TlCuTe2 (space group P-4m2) by r2SCAN meta-GGA => K0 44 GPa
In2MgS4 (space group R-3m) by HSE06+D3 => K0 30 GPa
ordered GeS0.25Te0.75 (space group R3m) by r2SCAN meta-GGA => K0 35 GPa
Mg2GePbP4 (space group I-4) by SevenNet-0 (machine-learned potential) => K0 50 GPa